Calculated properties

1. Na2ZnGe2Se6 (I4/mcm), on the r2SCAN+rVV10 structure: QSGW calculated least direct gap 3.52 eV
2. CsInTe2 (C2/c), on the r2SCAN+rVV10 structure: HSE06 hybrid DFT calculated least direct gap 2.31 eV
3. CsHoZnTe3 (Cmcm), on the r2SCAN+rVV10 structure: an optimally tuned hybrid (remark: 4f levels left out) calculated least direct gap 2.67 eV [observed: band gap 2.12 eV (approximate value)]
4. pyrite FeS2, on the r2SCAN structure: PBE0 calculated least direct gap 2.96 eV
5. diopside (CaMgSi2O6) (C2/c): r²SCAN0 calculated least direct gap 8.34 eV
6. P2Se5 (P2_1/c), on the r2SCAN+rVV10 structure: LC-ωPBE calculated least direct gap 6.86 eV
7. geikielite (MgTiO3) (R-3): BLYP calculated least direct gap 3.52 eV [observed: band gap 3.7 eV (geikielite)]
8. KCu4AsS4 (P2_1): r²SCAN0 calculated least direct gap 3.33 eV